First-principles data

| Crystal | Space group | Theory | Remark | Energy of mixing from K2TaNbO6 and Na2TaNbO6 in the Fm-3m structure [meV/atom] |
|---|---|---|---|---|
| ordered K₀.₅Na₀.₅Ta₀.₅Nb₀.₅O₃ | F4̄3m, #216 | revTPSS | doubtful: the cell and its end members may not have kept one structure | 1.993 |
| ordered K₀.₇₅Na₀.₂₅Ta₀.₅Nb₀.₅O₃ | P4̄m2, #115 | LAK | doubtful: it includes the strain energy of another functional's geometry | -1.713 |